Ni2La4CaN3 (space group Amm2), element: Ni / r2SCAN / mean screening shift of Ni 2p3/2 -0.08 eV
Ni2LaSb2 (space group I4/mmm), element: Ni / r2SCAN / mean screening shift of Ni 2p3/2 0.00 eV
Ni2La3B2N3 (space group I4/mmm) / r2SCAN / mean screening shift of Ni 2p3/2 -0.16 eV
Au2CuNi (space group P4/mmm), element: Ni / r2SCAN / mean screening shift of Ni 2p3/2 -0.42 eV
Ni2LaP2 (space group I4/mmm), element: Ni / r2SCAN / mean screening shift of Ni 2p3/2 -0.10 eV